First-principles data

Calculations on Tl2HgBr4 (P4/mmm) with r²SCAN, of the electrons alone yield a birefringence of 0.125 and a refractive index of 2.362.
With r²SCAN, of the electrons alone, at long wavelengths, we obtain for BaP3 (C2/m) a birefringence of 0.315 and a refractive index of 2.976.
Calculations on TaTl2NaTe4 (I-42m) with r²SCAN, of the electrons alone yield a birefringence of 0.324 and a refractive index of 2.958.
With HSE06, of the electrons alone, at long wavelengths, we obtain for RbIO3 (R3m) a birefringence of 0.119 and a refractive index of 1.731.
Calculations on phosphorus triiodide (PI3) (P6_3) with r²SCAN, of the electrons alone yield a birefringence of 0.265 and a refractive index of 2.275.
Calculations on LaBaNaCl6 (P3) with r²SCAN, of the electrons alone yield a birefringence of 0.037 and a refractive index of 1.803.
Calculations on LiPO3 (R-3) with r²SCAN, of the electrons alone, at long wavelengths yield a birefringence of 0.042 and a refractive index of 1.427.
Calculations on ordered Na0.5Li0.5F (P-4m2) with r²SCAN, of the electrons alone, at long wavelengths yield a birefringence of 0.000 and a refractive index of 1.323.